First-principles data

| Crystal | Symmetry | Method | Result |
|---|---|---|---|
| ZnCu3Y3 | C2/m | r²SCAN | Y 4d contribution to N(EF) in states per eV per Y atom 1.27; Cu 3d contribution to N(EF) in states per eV per Cu atom 0.092; Zn 3d contribution to N(EF) in states per eV per Zn atom 0.011 |
| Tb4Sb3 | I-43d | r2SCAN+rVV10 | Tb 5d contribution to N(EF) in states per eV per Tb atom 1.36; Sb 5s contribution to N(EF) in states per eV per Sb atom 0.009; Sb 5p contribution to N(EF) in states per eV per Sb atom 0.15 |